Computed values

Task: estimate the BLYP result for the (10-11) surface of Ni2Sn3 (R-3c) (10.5 Å film).
Answer: density of states within about 0.2 eV of the Fermi level 0.529 states/eV per atom